Calculated properties

compound; system; functional; remark; minimum H-to-acceptor distance in H-bonds accepted from nitrogen donors [Å]; height above the topmost non-hydrogen atom of the adsorbate-free surface [Å]
(0001) face of AlN with three quarters of its outermost aluminum atoms bound to NH2 and the remainder to NH3; "F atom (no bond to the surface; accepting 2 H bonds from N) of reacted ClF3 (split into ClF2 (with no bond to the surface) and F (on H)), at a coverage of 1.00/nm²"; r2SCAN+rVV10; "the slab has an unscreened polarization field; other products may be lower"; 1.58; 2.0